Simulation summary

formula	symmetry	functional	remark	result
CaMoSbO6	C2/c	r2SCAN+U	-	vibrational free energy (50 K) 69 meV/atom; vibrational free energy (100 K) 67 meV/atom; vibrational free energy (200 K) 58 meV/atom; vibrational free energy (298 K) 42 meV/atom; vibrational free energy (600 K) -43 meV/atom; vibrational free energy (1000 K) -210 meV/atom
MnH2CPO6	C2/m	r2SCAN+U	without LO-TO splitting	highest zone-center phonon frequency 3179 cm-1